Calculated properties

DFT (PBEsol) predicts that the neutral Ta self-interstitial (Ta_i) in Ba2 La1 O6 Ta1 in C2/m (periodic cell with 30 atoms) has a largest shift of a host atom of 0.677 Å.

DFT (PBEsol) gives the (11-20) facet of Bi1 Na1 Te2 in R3m (5.2-Å-thick slab) a theoretical band gap of 1.02 eV.

PBE0@PBE gives a 2D form of In1 S1 in P63/mmc (1-layer) an electron affinity of 3.90 eV.

rev-vdW-DF2 gives a neutral W vacancy in 2H-WSe2 in P63/mmc (24-atom cell, W-rich) (remark: doubtful: it includes the strain energy of another functional's geometry) a formation energy of 4.65 eV.

DFT (PBE) predicts that a neutral In-on-As antisite in InGaNAs in R3m (28-atom cell) has a density of states within about 0.4 eV of the Fermi level of 0.166 states/eV per atom.

r2SCAN meta-GGA gives the (001) facet of As1 Fe2 in P4/nmm (5.8-Å-thick slab) (remark: doubtful: it includes the strain energy of another functional's geometry) a surface energy of 0.53 J/m².

HSEsol gives the (0001) facet of ilmenite (TiFeO3) (9.2-Å-thick slab) (remark: doubtful: this k-mesh is coarse for a metal) an ionization energy of 4.69 eV.

r2SCAN meta-GGA predicts that the (110) facet of ordered In0.5Al0.5N in I-42d (10.0-Å-thick slab) has a theoretical smallest direct gap of 1.604 eV. Experiment gives In0.5Al0.5N (alloy, wurtzite, P63mc) an optical gap of 2.56 eV (film, sputtered on sapphire, degenerate n-type 10^20-10^21 cm-3, Burstein-Moss shifted).

PBE0@PBE gives O2 Sn1 in P3121 a theoretical smallest direct gap of 4.019 eV. Experimentally, O2 Sn1 (P42/mnm) has a band gap of 3.5 eV (approximate).

revPBE gives the (100) surface of monoclinic AlNbO4 in C2/m (5.8 Å film) an ionization energy of 7.32 eV.

MACE-MPA-0+D3(BJ) (machine-learned potential) gives a 2D form of ordered Zr0.75Ti0.25Se2 (remark: doubtful: the cell and its end members may not have kept one structure) an energy of mixing from TiSe2 and ZrSe2 as such sheets of 15.15 meV/atom.

DFT (PBE) predicts that the (100) facet of Cd2 F6 Sn1 in I4/mmm (7.9-Å-thick slab) has an electron affinity of 4.28 eV.

DFT (PBEsol) predicts that a (111) surface slab of Pt3 Zn1 (around 9 angstroms thick, outermost zinc swapped out for aluminum) has a density of states within about 0.2 eV of the Fermi level of 0.857 states/eV per atom.

PBE+D3(BJ) predicts that a 2D form of C2 Ge1 O4 Si3 in C2 (1-layer) (remark: doubtful) has an electron affinity of 4.55 eV.

TPSS gives neutral H in an interstitial position (H_i) in calcite-type GaBO3 (relative to the pure elements, supercell of 40 atoms) (remark: doubtful: it includes the strain energy of another functional's geometry) a formation energy of 3.58 eV.

HSE06@PBE predicts that Se1 Te1 W1 in P63mc has a theoretical smallest direct gap of 1.687 eV.

PBE0@PBE predicts that ordered Ga0.5Al0.5As in Pmc21 has a theoretical smallest direct gap of 2.413 eV.

MACE-MPA-0+D3(BJ) (machine-learned potential) predicts that a neutral In vacancy defect (Vac_In) (site 3 of 4) in In4 S1 Se2 Te1 in P3m1 (relative to the pure elements, supercell of 32 atoms) has a formation energy of 2.41 eV.

DFT (PBE) predicts that the (110) facet of Co1 Si1 V1 in F-43m (5.7-Å-thick slab) has a surface energy of 2.67 J/m².

LAK gives a 2D form of Mo1 S1 Te1 in P-3m1 (5L) (remark: doubtful) an electron affinity of 3.38 eV.

DFT (PBEsol) predicts that a neutral La-on-Fe antisite (La_Fe) in Fe2 La1 O6 Sr1 in R32 (relative to the pure elements, supercell of 40 atoms) (remark: doubtful) has a formation energy of -0.25 eV.

DFT-LDA gives the (11-20) surface of ZnGePAs in R3m (7.8 Å film) (remark: doubtful: it includes the strain energy of another functional's geometry) a surface energy of 0.81 J/m².

MACE-MPA-0 (machine-learned potential) predicts that Pd1 Pt1 S2 Se2 in P-1 (remark: doubtful: it relaxed to a cell whose proportions differ from the given one's by over 8%) has a shear modulus (Hill average) of 15.96 GPa, a Young's modulus (Hill average) of 39.51 GPa, a highest zone-centre vibration of the computed cell of 342.8 cm⁻¹, an energy of mixing from PdSeS and PtSeS in the P21/c structure of -2.625 meV/atom, a Poisson's ratio (Hill average) of 0.238 and a longitudinal speed of sound in a polycrystal of 2.810 km/s.

PET-OMat-S (machine-learned potential) predicts that Ni3 Pd2 in Immm has a bulk modulus of 181 GPa.

DFT-LDA gives the (11-20) facet of C3 Mo2 W1 in P-6m2 (8.6-Å-thick slab) a surface energy of 4.08 J/m².

r2SCAN meta-GGA gives O8 Si1 Ti1 Zr2 in C2/m (remark: doubtful: it includes the strain energy of another functional's geometry) a formation energy of -3.30 eV per atom.

r2SCAN meta-GGA predicts that the neutral Si self-interstitial (Si_i) in In1 O7 Sc1 Si2 in C2 (periodic cell with 33 atoms) has a largest shift of a host atom of 0.664 Å.

DFT (PBE) predicts that the (11-20) surface of Fe2SeTe in P-6m2 (4.0 Å film) has a magnetic moment of 1.79 μB per atom.

r2SCAN meta-GGA gives Ge2 Pd1 Pt1 in Pmn21 a density of states within about 0.2 eV of the Fermi level of 0.235 states/eV per atom.

HSE06 hybrid DFT predicts that the (11-20) surface of MgS2 in R-3m (7.9 Å film) has an electron affinity of 3.61 eV.

DFT (PBEsol) gives Zn substituting for Ga in In2GaAlSb4 in Pmm2 (1 in 4) (remark: doubtful) a substitution energy of 0.27 eV.

DFT (PBE) gives a neutral Al vacancy (site 1 of 2) in GaAl2Sb3 in P3m1 (24-atom cell) a theoretical widest gap near the Fermi level of 0.295 eV and a theoretical gap between filled and empty levels of 0.000 eV.